Computed values

transition-state theory on ωB97M-V//r2SCAN+rVV10 gives HfCl4 adsorbed on a full inhibitor layer of pivalic acid (bound by tBuCOOH + OH* → C5H9O2* + H2O; 2.8 per nm²) on a-SiO2 with a surface OH coverage of 4.1 per nm² (surface cell area 1.45 nm²) (remark: not checked against measurements; one patch of a glass that a learned potential made; the slab has a lower form; with estimated vibrations) an Arrhenius Ea for molecular desorption at 250 °C of 1.33 eV, a log10(k_des/s⁻¹) for molecular desorption at 150 °C of 1.9, a log10(k_des/s⁻¹) for molecular desorption at 250 °C of 5.0 and a log10(k_des/s⁻¹) for molecular desorption at 350 °C of 7.1.
HSE06 on r2SCAN geometries gives Si-substituted GaN (P63mc, Ga-site dopant fraction 6.25%, dopant concentration 2.7×10²¹ cm⁻³) (periodically doped with neutral impurities, r2SCAN cell parameters from before doping, excluding SOC) (remark: this method missed its lab check) a Burstein–Moss shift of the undoped host at the same electron concentration in the rigid-band approximation of 2.235 eV, an optical mass m_opt of the unperturbed host bands filled to the same electron concentration of 0.613 m_e and an unscreened plasma frequency ħω_p (rigid-band model of the undoped host, same electron density) of 2.49 eV.